r²SCAN on r²SCAN+rVV10 geometries predicts that a surface Si atom (bonded to 3 N and H; 0.4 Å below the adsorbate-free surface's top heavy atom) beside intact adsorbed SiH3(NiPr2) on clean β-Si₃N₄(0001) slab (surface coverage 0.67 nm⁻²) (remark: the surface is metastable, as it has a lower form; at best metastable, as a reacted form is lower) has a Si Bader charge (ground state) of 2.96 e and a Si Bader charge (core-hole state, incl. hole charge) of 2.71 e.